Calculated properties

At the PBEsol level, Y$_{5}$LaSb$_{4}$As$_{2}$ in P1, No. 1 shows a volume of 27.8 Å³ per atom.
According to r2SCAN+D3(BJ), a Ge-for-Si substitution in ZnAg$_{2}$SiTe$_{4}$ in I-42m, No. 121 (1 out of 5) (remark: doubtful: it includes the strain energy of another functional's geometry) has a substitution energy of 0.10 eV.
At the PBEsol level, a WNb$_{4}$Ge$_{3}$(100) slab in I4/mcm, No. 140 (10.0-Å-thick slab) shows a density of states within about 0.2 eV of the Fermi level of 0.740 states/eV per atom.
According to LDA, Y$_{2}$PTe in P6$_{3}$/mmc, No. 194 has a density of states within about 0.2 eV of the Fermi level of 0.440 states/eV per atom.
At the HSE06 level, SnBaS$_{3}$ in Pnma, No. 62 shows a calculated smallest direct gap of 2.000 eV.
According to r2SCAN+SOC, a Li-for-Nb substitution in 1T-NbS$_{2}$ in P-3m1, No. 164 (1 out of 9) has a density of states within about 0.4 eV of the Fermi level of 0.391 states/eV per atom.
According to MACE-MPA-0+D3(BJ) (machine-learned potential), La3ScN2O3 in Cm has a highest zone-centre vibration of the computed cell of 605.1 cm⁻¹.
At the PBEsol level, a PbCs$_{2}$Cl$_{6}$(10-10) slab in P-3m1, No. 164 (12.6-Å-thick slab) shows an ionization potential of 6.41 eV.
According to PBEsol, Ti3AlP in Cmcm has a formation energy of -0.63 eV per atom.
At the r2SCAN+D3(BJ) level, AgGaP2S6 in C2 shows a volume of 20.4 Å³ per atom.
At the MACE-MPA-0 (machine-learned potential) level, a Cr-for-Mo substitution in Mo$_{2}$WZrS$_{8}$ in P-6m2, No. 187 (1 out of 6) (remark: doubtful: it includes the strain energy of another functional's geometry) shows a substitution energy of 1.22 eV.
At the PBEsol level, the (110) surface of CrB-type YGe in Cmcm (3.9 Å film) shows a surface energy of 1.71 J/m².
At the PBEsol level, Ru$_{3}$MoGe$_{4}$ in R3, No. 146 shows a volume of 14.3 Å³ per atom.
At the r²SCAN level, Cd$_{5}$S$_{4}$Se in I-4, No. 82 shows a mean electron effective mass of 0.14 electron masses.
According to r²SCAN, BaAs2P in C2/m has a lattice constant a of 11.89 Å, a lattice constant b of 7.991 Å and a lattice constant c of 4.983 Å.
At the r²SCAN level, the (11-20) surface of CsZnInCl6 in P312 (12.9 Å film) shows an electron affinity of 3.57 eV.
According to HSE06+D3(BJ), Be$_{13}$AsTe$_{12}$ in P1, No. 1 (pair in the far arrangement) (remark: doubtful: it includes the strain energy of another functional's geometry) has an interaction energy of the pair (negative for attraction) of -0.072 eV.
According to LDA, TlAl$_{11}$Mn$_{6}$ in C2/m, No. 12 (near configuration) (remark: not the ground state; doubtful: it includes the strain energy of another functional's geometry) has an interaction energy of the pair (negative for attraction) of -0.032 eV.
According to r2SCAN+SOC, a neutral Mo-site vacancy in MoCu$_{2}$Se$_{4}$ in I-42m, No. 121 (35 atoms/cell) has a calculated widest gap near the Fermi level of 0.541 eV and a calculated gap between filled and empty levels of 0.000 eV.
According to WC, a Sn$_{4}$Rh(001) slab in I4$_{1}$/acd, No. 142 (5.8-Å-thick slab) has a density of states within about 0.2 eV of the Fermi level of 0.546 states/eV per atom.
At the MS0 level, an As-for-Ge substitution (site 3 of 7) in Sn$_{3}$Ge$_{7}$Si$_{2}$ in Cm, No. 8 (1 out of 21) shows a density of states within about 0.4 eV of the Fermi level of 0.155 states/eV per atom.
At the r²SCAN level, NiCu$_{4}$ in I4/m, No. 87 shows a density of 9.292 g/cm³, a mean distance to the nearest neighbour of 2.500 Å, a lattice constant a of 5.604 Å, a lattice constant c of 3.561 Å and a mean distance from Cu to its 12 nearest neighbours of 2.511 Å.
At the r²SCAN level, InHgTlBr$_{6}$ in P312, No. 149 (remark: doubtful: two programs disagree under PBEsol) shows a lattice constant c of 7.207 Å.
At the r²SCAN level, Hg$_{6}$Mg$_{4}$Te$_{3}$S$_{5}$Se$_{2}$ in C2, No. 5 shows a mean electron effective mass of 0.10 electron masses.